Simulation summary

According to HSE06 hybrid DFT, the (111) surface of Y6Al2N [Fm-3m] (11.0 Å film) has a theoretical band gap of 0.0 eV.